DFT results

Compound  Case  Method  Remark  Initial-state Zn 1s core-level shift (CLS) from the mean Zn binding energy in the defect-free film [eV]  Initial-state contribution to the Zn 1s binding energy shift, referenced to the same atom with no defect present [eV]
amorphous In-Ga-Zn oxide (In:Ga:Zn = 2:1:3)  Zn atom (bonded to 5 O; 3.57 Å from the defect) at an O vacancy holding one H (charge -1; as H on metal; the missing O was bonded to 2 In and 2 Zn; nearest metals Zn at 1.9 Å, In at 1.9 Å, Zn at 2.3 Å, In at 2.6 Å and Zn at 3.7 Å)  DFT (r2SCAN)  not checked against measurements; a learned potential made the glass; it may ionize in a larger cell; metals trap two of the electrons, and in HSE06 such forms are almost never as stable as charge +1; without the cell's charged background, about 0.2 eV higher per unit of positive charge; with the core hole its sign may differ  -0.44  -0.11